DFT results

Rb3Cr7O12 (space group C2/m, No. 12) was studied in r²SCAN, where its mass density equals 5.13 g cm⁻³, its ΔE vs. competing phases equals 21 meV per atom and its crystal binding energy relative to isolated atoms equals 5.00 eV per atom.

SmAl4C3N (space group C2/m, No. 12) was studied in r²SCAN, where its V/N equals 12.2 Å^3/atom.

In2VO4(AsO4) (space group Amm2, No. 38) was studied in B3LYP, where its heat of formation equals -1.87 eV per atom.

Within r²SCAN, Na4CaPbIn2SeS7 (space group Pm, No. 6) is found to have a mass density of 4.07 g cm⁻³, a ΔE vs. competing phases of 57 meV per atom and a crystal binding energy relative to isolated atoms of 3.47 eV per atom.

Ag10GaAl5F28 (space group P-1, No. 2) was studied in r2SCAN+rVV10, where its magnetic moment equals 0.00 μB/atom.

Within r2SCAN+rVV10, NaAlSnP2 (space group R3m, No. 160) is found to have a mass density of 3.24 g cm⁻³, a ΔE vs. competing phases of 36 meV per atom and a crystal binding energy relative to isolated atoms of 3.58 eV per atom.

RbAl9Ti2O18 (space group P-3m1, No. 164) was studied in r²SCAN, where its mass density equals 3.28 g cm⁻³, its ΔE vs. competing phases equals 90 meV per atom and its crystal binding energy relative to isolated atoms equals 6.29 eV per atom.

Within r²SCAN, TaMnSb (space group P4/nmm, No. 129) is found to have an average surface energy γ_avg of the Wulff particle of 0.91 J/m², a fraction of the Wulff shape covered by the predominant {hkl} family of 48 %, a particle flatness (Wulff model) of 2.25, a Wulff shape elongation of 1 and a ΔEf (5 nm particle) of 0.000 eV per atom.